DFT results

## Ti2V2SSe7 [P3m1], on the lattice of Ti2Mo2SSe7
SOGGA results
average DOS within approximately ±0.4 eV of the Fermi level: 0.475 states/eV per atom
spin polarisation in the vicinity of the Fermi level: -13.62 %
maximum atom-resolved spin moment: 0.898 Bohr magnetons

## AsF3 [P63/mmc]
LDA results
theoretical bandgap energy: 3.58 eV

## Sc2AgLi [Cmcm]
PET-OMat-S (machine-learned potential) results
ΔE_f: -0.08 eV atom⁻¹

## CaCd2SSe2 [Imm2]
PET-OMat-S (machine-learned potential) results
remark: without LO-TO splitting
highest-frequency Γ mode without LO–TO splitting: 267 1/cm

## MnGe2 [I4/mcm]
LDA results
remark: doubtful
ΔE_f: -0.11 eV atom⁻¹

## V2MnSn5Si [C2]
SCAN results
total magnetic moment per atom: 0.65 μB per atom

## WC [Fm-3m]
BLYP results
remark: doubtful
average v_F: 6.705 10⁵ m/s

## Cu2MoO4 [C2/c]
HSE06 results
theoretical bandgap energy: 1.98 eV